First-principles data

ordered In<sub>0.8</sub>Ga<sub>0.2</sub>Te<sub>0.8</sub>Se<sub>0.2</sub> (space group Imm2, #44), V<sub>Te</sub><sup>0</sup> center (site 1 of 4), 30-atom cell, μ<sub>i</sub> = μ<sub>i</sub>(pure element) | HSE06 hybrid DFT (remark: doubtful: it includes the strain energy of another functional's geometry) | formation enthalpy: 1.3 eV
ordered Hg<sub>0.6</sub>Zn<sub>0.4</sub>Se<sub>0.2</sub>Te<sub>0.8</sub> (space group Imm2, #44), V<sub>Zn</sub><sup>0</sup> center (next to 4 Te), 30-atom cell, μ<sub>i</sub> = μ<sub>i</sub>(pure element) | DFT (PBEsol) | formation enthalpy: 2.0 eV
MgMnCr4Se8 (space group F-43m), neutral Cr vacancy, 28-atom cell, from the pure elements | HSE06 hybrid DFT (remark: doubtful: it includes the strain energy of another functional's geometry) | formation enthalpy: 5.1 eV
ordered Cs<sub>0.5</sub>Rb<sub>0.5</sub>Te<sub>0.5</sub>Se<sub>0.5</sub> (space group P3m1, #156), V<sub>Se</sub><sup>0</sup> center, 36-atom cell, μ<sub>i</sub> = μ<sub>i</sub>(pure element) | DFT (PBEsol) | formation enthalpy: 0.8 eV
Ca<sub>2</sub>HfIr<sub>3</sub> (space group P6<sub>3</sub>/mmc, #194), V<sub>Ca</sub><sup>0</sup> center, 36-atom cell, μ<sub>i</sub> = μ<sub>i</sub>(pure element) | TM (remark: doubtful: it includes the strain energy of another functional's geometry) | formation enthalpy: 2.6 eV
BaZn2GaP (space group I4mm), neutral P vacancy, 25-atom cell, from the pure elements | r2SCAN meta-GGA | formation enthalpy: 2.2 eV
Y2IrNiAl intermetallic (space group Imm2, no. 44), neutral point defect V_Y, supercell size: 30 atoms, reference: pure elements | r2SCAN meta-GGA | formation enthalpy: 2.9 eV
α-quartz SiO<sub>2</sub>, V<sub>O</sub><sup>0</sup> center, O-rich case, periodic cell with 27 atoms | DFT (PBEsol) (remark: doubtful) | formation enthalpy: 5.4 eV
MgCd<sub>4</sub>Zn<sub>2</sub>Te<sub>7</sub> (space group Imm2, #44), Te<sub>i</sub><sup>0</sup> center, 28-atom cell, μ<sub>i</sub> = μ<sub>i</sub>(pure element) | r2SCAN meta-GGA | formation enthalpy: 1.9 eV
Sr2Zn2Sb2O (space group P63/mmc), neutral Sr vacancy (6-fold site), 42-atom cell, from the pure elements | PET-OMat-S (machine-learned potential) | formation enthalpy: 3.3 eV
Ti<sub>3</sub>TaSn<sub>2</sub> (space group P-3m1, #164), V<sub>Ta</sub><sup>0</sup> center, 54-atom cell, μ<sub>i</sub> = μ<sub>i</sub>(pure element) | DFT (PBEsol) | formation enthalpy: 1.8 eV
ordered In<sub>0.5</sub>Al<sub>0.5</sub>As<sub>0.25</sub>Sb<sub>0.75</sub> (space group Pm, #6), V<sub>In</sub><sup>0</sup> center (next to 4 Sb), 32-atom cell, μ<sub>i</sub> = μ<sub>i</sub>(pure element) | r²SCAN+rVV10 | formation enthalpy: 2.3 eV
In8P6AsSb (space group Pm), neutral In interstitial, 32-atom cell, from the pure elements | HSE06 hybrid DFT (remark: doubtful: it includes the strain energy of another functional's geometry) | formation enthalpy: 3.5 eV
ordered Ga<sub>0.25</sub>Al<sub>0.75</sub>Sb (space group I-42m, #121), V<sub>Al</sub><sup>0</sup> center (site 2 of 2), 32-atom cell, μ<sub>i</sub> = μ<sub>i</sub>(pure element) | DFT-LDA (remark: doubtful: it includes the strain energy of another functional's geometry) | formation enthalpy: 2.4 eV
Cu<sub>6</sub>SnO<sub>8</sub> (space group Fm-3m, #225), V<sub>O</sub><sup>0</sup> center, 30-atom cell, μ<sub>i</sub> = μ<sub>i</sub>(pure element) | MS-B86bl (remark: doubtful: it includes the strain energy of another functional's geometry) | formation enthalpy: 1.7 eV
Na<sub>5</sub>H<sub>4</sub>F (space group R-3m, #166), H<sub>i</sub><sup>0</sup> center, 30-atom cell, μ<sub>i</sub> = μ<sub>i</sub>(pure element) | r2SCAN meta-GGA | formation enthalpy: 2.0 eV
La3RhPt2In3 (space group P31m), neutral In interstitial, 27-atom cell, from the pure elements | vdW-DF2 (remark: doubtful: it includes the strain energy of another functional's geometry) | formation enthalpy: 5.0 eV
Ca<sub>2</sub>Pt<sub>3</sub>PdGe<sub>4</sub> (space group P-4m2, #115), Pd<sub>Pt</sub><sup>0</sup> center (4-fold site), 30-atom cell, μ<sub>i</sub> = μ<sub>i</sub>(pure element) | r²SCAN-L (remark: doubtful: it includes the strain energy of another functional's geometry) | formation enthalpy: 0.2 eV
ZrVNi (space group Amm2, #38), Vac<sub>Zr</sub><sup>0</sup> center (next to 5 Ni, 7 V and 4 Zr), 36-atom cell, μ<sub>i</sub> = μ<sub>i</sub>(pure element) | HSE06 hybrid DFT (remark: doubtful: it includes the strain energy of another functional's geometry) | formation enthalpy: 3.0 eV
ordered LaPd<sub>2</sub>Ga<sub>0.5</sub>Al<sub>1.5</sub> (space group C222, #21), V<sub>Al</sub><sup>0</sup> center (4-fold site), 30-atom cell, μ<sub>i</sub> = μ<sub>i</sub>(pure element) | r²SCAN+SOC (remark: doubtful: it includes the strain energy of another functional's geometry) | formation enthalpy: 1.7 eV
Mo<sub>3</sub>S<sub>3</sub>Se<sub>2</sub>Te (space group P3m1, #156), V<sub>S</sub><sup>0</sup> center (site 2 of 3), 36-atom cell, μ<sub>i</sub> = μ<sub>i</sub>(pure element) | r²SCAN+D3(BJ) | formation enthalpy: 3.7 eV
ordered PbS<sub>0.75</sub>Se<sub>0.25</sub> (space group Cmmm, #65), V<sub>Se</sub><sup>0</sup> center, 32-atom cell, μ<sub>i</sub> = μ<sub>i</sub>(pure element) | PET-OMat-S (machine-learned potential) | formation enthalpy: 2.3 eV
Pd<sub>14</sub>AuBi (space group P4/mmm, #123), V<sub>Pd</sub><sup>0</sup> center (site 2 of 5), 32-atom cell, μ<sub>i</sub> = μ<sub>i</sub>(pure element) | r²SCAN+SOC | formation enthalpy: 1.4 eV
TaTe<sub>5</sub> (space group Cmcm, #63), V<sub>Te</sub><sup>0</sup> center (6-fold site), Ta-rich case, periodic cell with 36 atoms | r²SCAN+D3(BJ) (remark: doubtful) | formation enthalpy: 0.2 eV
NbCuSe<sub>2</sub> (space group P6<sub>3</sub>mc, #186), Cu<sub>i</sub><sup>0</sup> center, 32-atom cell, μ<sub>i</sub> = μ<sub>i</sub>(pure element) | r2SCAN meta-GGA | formation enthalpy: 1.6 eV
La<sub>3</sub>In<sub>3</sub>Ga (space group P-1, #2), In<sub>Ga</sub><sup>0</sup> center, 28-atom cell, μ<sub>i</sub> = μ<sub>i</sub>(pure element) | WC (remark: doubtful: it includes the strain energy of another functional's geometry) | formation enthalpy: 0.1 eV
BaRu<sub>2</sub>Ge<sub>2</sub> (space group Fddd, #70), Ru<sub>i</sub><sup>0</sup> center, 30-atom cell, μ<sub>i</sub> = μ<sub>i</sub>(pure element) | r2SCAN meta-GGA | formation enthalpy: 2.7 eV
La<sub>2</sub>Au<sub>2</sub>Al (space group P4/mbm, #127), V<sub>La</sub><sup>0</sup> center, 30-atom cell, μ<sub>i</sub> = μ<sub>i</sub>(pure element) | r2SCAN meta-GGA | formation enthalpy: 2.9 eV
Ag<sub>7</sub>Al (space group P-1, #2), H<sub>i</sub><sup>0</sup> center, Ag-rich case, periodic cell with 24 atoms | DFT-LDA (remark: doubtful: it includes the strain energy of another functional's geometry) | formation enthalpy: 0.3 eV
RaGa<sub>2</sub>SiSe<sub>6</sub> (space group P1, #1), Cu<sub>i</sub><sup>0</sup> center, 30-atom cell, μ<sub>i</sub> = μ<sub>i</sub>(pure element) | DFT (PBEsol) | formation enthalpy: 1.8 eV
TaAl7 (space group Fm-3m), neutral Al vacancy (next to 12 Al), 64-atom cell, Al-rich | MACE-MPA-0 (machine-learned potential) | formation enthalpy: -0.3 eV
Sc3O (space group P63/mcm), neutral C interstitial, 24-atom cell, Sc-rich | DFT-LDA (remark: doubtful: it includes the strain energy of another functional's geometry) | formation enthalpy: -1.6 eV